Calculated properties

Formula, Functional, Remark, W-F bond length in the transition state (breaking bond) [angstrom], Forming Al-F bond distance at the TS [angstrom], "ν_imag of the transition state (magnitude, slab frozen) [cm^-1]", Total net Bader charge of the adsorbed species in the TS geometry [e], Zero-point energy correction to the forward activation energy [eV]
"W(110) surface reaction step Al(CH3)3(s) + WOF4(s) → Al(CH3)3F(s) + WOF3(s), with (s) denoting an adsorbed surface species", rev-vdW-DF2, further bonds break past the saddle, 2.19, 2.85, 71, -1.72, 0.03